Computed values

Ge4 Ir2 Pt1 (001) surface (C2/m), 16.9 Å thin film by DFT-r2SCAN → specific surface energy 1.45 J/m2
C2 In1 Sn1 Ti4 (11-20) surface (P-6m2), 7.8 Å thin film by HSE12s → work function 3.51 eV
Ag1 P1 Rb2 S4 (100) surface (P-1), 11.5 Å thin film by DFT-r2SCAN → valence band maximum below the vacuum level 4.30 eV
Au1 C2 Nb4 Si1 (P-6m2), neutral Si vacancy, 32-atom supercell by DFT-HSE06 → average DOS within approximately ±0.4 eV of the Fermi level 0.373 states/eV per atom
Cu2 Zn3 (100) surface (Fdd2), 8.7 Å thin film by BEEF-vdW → work function 4.70 eV
S2 Se4 Sn3, neutral Se on the Sn site (next to 4 S and 2 Se) in a sheet, 27-atom supercell by DFT-HSE06 → valence band maximum below the vacuum level 6.55 eV
Al3 C3 Y1 (P6₃/mmc), Pb incorporated on the Al sublattice (3-fold site), site fraction 1/18 by DFT-HSE06 → calculated widest band gap in the vicinity of the Fermi level 0.532 eV, calculated energy of the lowest unoccupied state relative to the highest occupied state 0.000 eV
S1 Se2 Te1 Zn4 (11-20) surface (R3m), 8.0 Å thin film by r²SCAN+D3(BJ) → valence band maximum below the vacuum level 5.78 eV
Ag2 Zn7 (P-31m), Ni incorporated on the Ag sublattice, site fraction 1/6 by DFT-r2SCAN → average DOS within approximately ±0.4 eV of the Fermi level 0.270 states/eV per atom
Ag1 Pd1 Sc2 (P4/mmm) by DFT-PBEsol → lowest optical-branch frequency at the BZ center (negative for an imaginary mode) 88.92 cm^-1
Ba1 Mg3 (0001) surface (P6₃/mmc), 8.0 Å thin film by DFT-r2SCAN → average DOS within approximately ±0.2 eV of the Fermi level 0.893 states/eV per atom
Al4 La1 Nb2 (I4/mmm), neutral Nb vacancy, 28-atom supercell by DFT-PBEsol → average DOS within approximately ±0.4 eV of the Fermi level 0.704 states/eV per atom
Pd1 Ti3 (Pm-3n), vanadium incorporated on the Ti sublattice, site fraction 1/24 by r²SCAN+SOC → average DOS within approximately ±0.4 eV of the Fermi level 1.202 states/eV per atom
Ge1 Se12 Si3 Sn2 (P1) by M06-SX (remark: doubtful: it includes the strain energy of another functional's geometry) → mixing enthalpy with respect to C2/c SnGe₂Se₆ and C2/c SnSi₂Se₆ -0.259 meV/atom
As1 Ni1 S1 (Pca2₁) by r²SCAN+SOC → average DOS within approximately ±0.4 eV of the Fermi level 0.538 states/eV per atom
fluorite-type HgF₂ (110) surface, 9.8 Å thin film by vdW-DF → E_vac − E_CBM 5.94 eV